- gaseous Mo(vinyl)F5⁻, doublet, anion of: pentafluoro(vinyl)molybdenum: ωB97X-D3(BJ) Hirshfeld charge q(Mo) 0.85 e, net charge on the vinyl ligand from Hirshfeld population analysis -0.34 e, least positive Hirshfeld charge at a single F center -0.36 e, highest Hirshfeld charge on any F atom -0.25 e, Mo Hirshfeld spin population 0.79, vinyl Hirshfeld spin population 0.05
- one Au adatom on free-standing monolayer h-BN with a four-atom hole (one N and its three neighbours) whose 6 rim atoms each carry one H: r2SCAN+rVV10 (remark: not checked against measurements) permeation barrier across the sheet, referenced to the landing site 1.16 eV
- the reaction SiBrCl3* → SiBrCl2* + Cl* on Si-terminated Mo3Si(110): harmonic transition-state theory on RPBE//rev-vdW-DF2 (remark: DFT didn't follow the whole path) log10 of the reverse rate constant in s⁻¹ at 300 °C, per site at unit coverages 0.0, common logarithm of the reaction probability per molecule striking the surface from the gas at 300 °C -11.4
- the aqueous cleavage of the Zr-N bond of Zr(OH)3-NHZr(OH)3 (a cluster model of the oxidised surface of a nitride of Zr) by HF with H3O⁺, 3 further explicit waters, etchant at 1 mol/L, its parts already together, a path on which the metal first binds the new group: PBE0-D3(BJ)/SMD//B3LYP-D4 (remark: this method missed its lab check; rough, as its top isn't a saddle; the metal has fewer neighbors than in many solids, so may react far more easily than its film; the metal may hold too few waters; ωB97M-V's barriers on metals are below measured ones; forms with a further bridge, which can be much lower, were left out) Δ‡G at 25 °C (greatest increase from the reactants or any preceding local minimum) 51.7 kJ mol⁻¹, per-bond log10 TST rate (rate in s⁻¹) for 1 M preassociated etchant at T = 25 °C 3.7
- F-covered Si(110) with one adatom bound to each topmost Si, etch step (*Si)(*SiF)2SiF + H2O(g) + H2O(g) → (*Si)(*SiF)2Si(OH) + HF(g) + H2O(g) (H2O replacing F, with a second H2O as the proton's relay), cell area 1.25 nm²: r2SCAN+rVV10 (remark: not checked against measurements) E(slab with both reactants co-adsorbed) − E(slab) − ΣE(isolated molecules) -1.16 eV, ΔE (separated reactants → separated products) 0.20 eV, relative energy of the adsorbed product state (separated reactants = 0) -0.39 eV, total desorption energy of the two gaseous products 0.59 eV
- C2H5* → C2H4* + H* on the Si-terminated (10-11) surface of hexagonal MoSi2: harmonic transition-state theory on RPBE//rev-vdW-DF2 (remark: the surface itself rearranges) 200 °C forward rate constant, log10(k/s⁻¹) -3.4, 300 °C forward rate constant, log10(k/s⁻¹) -0.7, 400 °C forward rate constant, log10(k/s⁻¹) 1.2, log10 of the reverse rate constant in s⁻¹ at 300 °C, per site at unit coverages -0.6
- amorphous In-Zn-O with In:Zn = 5:1, O atom (bonded to 3 In; 3.50 Å from the defect) at an O vacancy holding two H (charge +2; as one H on metal and a hydroxyl; the missing O was bonded to 3 In; nearest metals In at 2.1 Å, In at 2.1 Å, In at 2.3 Å, In at 3.4 Å and In at 3.6 Å): r2SCAN meta-GGA (remark: such values missed their lab check; a learned potential made the glass; includes a lasting rearrangement of the glass) nuclear quadrupole coupling constant C_Q of ¹⁷O 4.59 MHz, electric field gradient asymmetry parameter 0.63
- amorphous SiOCN containing 11 atomic percent hydrogen (modeled as Si40O40N18C10H14), reaction Si-N + HCl → Si-Cl + H-N of one molecule with one Si-N bond, for one typical Si–N bond of length 1.81 Å, Si bound to 2 O and 2 N, departing N bound to 3 Si, Si–N–Si angles of 106° and 127° to this bond: r2SCAN+rVV10 (remark: the glass is a bond-switching model) ΔZPE of the pre-reaction complex (vs. free molecule + bare glass) 0.07 eV, zero-point energy correction to the reaction energy (relative to the free gas and the empty glass) 0.16 eV
- TiN(111) having a complete layer of O at the next N positions with H on one O in three, as against amorphous SiO2 with 4.1 OH/nm², initial uptake of MoCl5 after the inhibitor (dimethylamino)trimethylsilane (100 Pa; a layer with a one-molecule gap in each cell wherever it stays), precursor pressure of 10 Pa: transition-state theory on optB88-vdW//r2SCAN+rVV10 (no better than guessing on published processes) (remark: r2SCAN+rVV10 missed its lab check on sticking probabilities; first steps on ideal surfaces, not a film's selectivity; one patch of a glass that a learned potential made; the slab has a lower form; this approach missed its lab check on selectivity; uptake on oxidised TiN is rough) decimal log of the ratio of uptake rates on oxidized TiN and on SiO2 at 250 °C 5.6
- the reaction Zn(C2H5)(dmap)* → Zn(dmap)* + C2H5* on Cu(111), dmap: 1-dimethylamino-2-propoxide: rev-vdW-DF2 (remark: this method missed its lab check) activation energy from the adsorbed reactant 0.38 eV, apparent activation barrier, referenced to the gas-phase reactant -1.13 eV
- C (space group Fd-3m), Be on C's site, in its lowest form at each charge: HSE06 hybrid DFT triply degenerate eigenvalue of the elastic dipole tensor (q = -2, E_F = E_v, > 0 for dilatation of the crystal) 11.8 eV
- a-Si3N4 slab terminated by NH2 (4.3 nm⁻²) and NH (4.3 nm⁻²), reaction [C5H9O2]* + Ru(EtCp)2 → EtCp* + [C5H9O2]Ru(EtCp) (Ru(EtCp)2 = bis(ethylcyclopentadienyl)ruthenium) at a full inhibitor layer of pivalic acid (bound by tBuCOOH + NH2* → C5H9O2* + NH3; 3.4 per nm²), less one molecule per cell,, surface cell area 1.16 nm²: r2SCAN+rVV10 (remark: not checked against measurements; from a constrained structure, not a true saddle; its edge-sharing tetrahedra may be unusually reactive; one patch of a glass that a learned potential made; the slab has a lower form) ΔE_TS (vs. separated reactants) 5.54 eV, ΔE‡ (from the adsorbed state) 6.38 eV
- gas-phase ion-pair formation e⁻ + SnH3(tBu) → SnH3⁻ + tBu⁺ + e⁻: PBE0-D3(BJ)//ωB97X-D3(BJ) (remark: not checked against measurements) thermodynamic energy threshold E_thr at 0 K 7.25 eV
- lanthanum–aluminum co-doped tetragonal Hf0.5Zr0.5O2 (P42/nmc), on 3.12% and 3.12% of cation sites respectively, with 1.56% of O sites vacant as compensation, relaxed lattice parameters and positions (zero stress), one Hf15Zr15LaAlO63 SQS, no configurational averaging: GGA-PBEsol (remark: the same calculation in r2SCAN+rVV10 missed its lab check; the tetragonal cell is distorted, and is tetragonal only on average) energy referenced to the polar Pca21 structure 1.8 meV per formula unit
- gas-phase reaction Cu(acac)2 → Cu(CH3C(O)CHCO)(acac) + CH3, acac: acetylacetonate: a collision-limit estimate on ωB97M-V//PBE0-D3(BJ) with Lindemann falloff (remark: not checked against measurements) log10 of the upper limit to the rate constant in s⁻¹ at 300 °C in 100 Pa of N2 -9.8
- amorphous SiO2 with 4.1 OH per 100 Å² of surface, reaction O-H* + MoCl5 → O-MoCl4* + HCl at a full inhibitor layer of butanoic acid (bound by nPrCOOH + OH* → C4H7O2* + H2O; 3.4 per nm²), surface cell area 1.45 nm²: HSE06-D3(BJ)//r2SCAN+rVV10 (remark: not checked against measurements; an unconfirmed saddle; one patch of a glass that a learned potential made; the slab has a lower form) ΔE_TS (vs. separated reactants) 1.65 eV, ΔE‡ (from the adsorbed state) 2.98 eV, ΔE_TS, inhibited minus uninhibited surface, each at its best site 2.16 eV